Calculated properties

According to DSH, Cs2CdGeS2O2 [C2, monoclinic] has a calculated bandgap of 4.03 eV.
At the HSEsol level, Cs2MoOF5 [I4mm] shows a calculated bandgap of 3.24 eV.